{"compound": "the gas-phase oxidative addition Pt(acac)2 + NH3 → PtH(acac)2(NH2)", "system": "acac: acetylacetonate", "method": "ωB97X-D3(BJ)", "remark": "a species has a lower, rearranged form", "N-H distance (broken bond, in the product) [Å]": 2.52, "N-H Mayer bond order (broken bond, in the product)": 0.00, "Pt-N distance (new bond in the product) [Å]": 1.98, "Pt-N Mayer bond order (new bond in the product)": 0.97, "Pt-H distance (new bond in the product) [Å]": 1.53, "Pt-H Mayer bond order (new bond in the product)": 0.93}
{"compound": "reaction Co(acac)3* → Co(acac)2* + acac* on Si-terminated CoSi2(111)", "system": "acac: acetylacetonate", "method": "r2SCAN+rVV10//rev-vdW-DF2", "remark": "the same calculation in rev-vdW-DF2 missed its lab check; DFT didn't follow the whole path", "activation barrier from the adsorbed reactant [eV]": 1.00, "energy of the transition state relative to the gas-phase reactant [eV]": -0.28}
{"compound": "Ti-site-substituted SrTiO₃ in the perovskite structure (1 Hf per 4 f.u.)", "system": "epitaxial (001) film, -1% in-plane biaxial strain, P1 symmetry, axes a_pc ≤ b_pc", "method": "DFT (LDA)", "remark": "the same calculation in PBEsol on the r2SCAN+rVV10 structure missed its lab check; functionals give different space groups; for one orientation of the dopants", "optical permittivity along a": 5.72, "optical permittivity along b": 5.72, "optical permittivity along c": 5.57}
{"compound": "gaseous SiFI3", "system": "name: fluorotriiodosilane", "method": "ωB97X-D3(BJ)", "Si-F distance [Å]": 1.590, "Si-I distance (center to ligand) [Å]": 2.391, "F-Si-I angle [degrees]": 108, "I-Si-I angle [degrees]": 111}
{"compound": "the reaction AlH2(N(CH3)3)* → AlH(N(CH3)3)* + H* on Al/Ni-terminated NiAl(110)", "method": "optB88-vdW//rev-vdW-DF2", "remark": "the same calculation in rev-vdW-DF2 missed its lab check", "activation barrier from the adsorbed reactant [eV]": 0.19}
{"compound": "gaseous HfCl2(StBu)", "system": "name: (tert-butanethiolato)dichlorohafnium", "method": "ωB97M-V//ωB97X-D3(BJ)", "remark": "not checked against measurements", "adiabatic ionization energy (the cation is rearranged) [eV]": 6.37}
{"compound": "an isolated pair of neutral Nb and La atoms", "system": "lowest electronic state found, spin-unrestricted", "method": "scalar-relativistic r2SCAN", "expectation value of S² (0.35 Å apart)": 2.00, "expectation value of S² (0.4 Å apart)": 2.00, "expectation value of S² (0.45 Å apart)": 2.00, "expectation value of S² (0.5 Å apart)": 2.01, "expectation value of S² (0.6 Å apart)": 2.19, "expectation value of S² (0.7 Å apart)": 6.06}
{"compound": "methylated silica glass (SiCOH) with three Si atoms for every two methyl groups (simulation cell Si₂₇C₁₈O₄₅H₅₄)", "system": "reaction Si-O + H2 → Si-H + H-O of one molecule with one Si-O bond, site selected as typical, Si–O distance 1.64 Å, first shell of 3 O and 1 C for the attacked Si and 2 Si for the leaving O, Si–O–Si = 134°", "method": "transition-state theory on r2SCAN+rVV10", "remark": "not checked against measurements; the glass is a bond-switching model; no tunnelling or back reaction", "log10 of the prefactor in s⁻¹ (including the zero-point term, 25 °C)": 10.1, "log10 of the rate constant in s⁻¹ (once the molecule is beside the bond, 400 °C)": -10.8, "log10 of the rate per bond in s⁻¹ (in equilibrium with the gas at 1 bar, 400 °C)": -14.4, "log10 of the prefactor in s⁻¹ (including the zero-point term, 400 °C)": 10.2, "log10 of the rate constant in s⁻¹ (once the molecule is beside the bond, 900 °C)": -2.0, "log10 of the rate per bond in s⁻¹ (in equilibrium with the gas at 1 bar, 900 °C)": -5.5}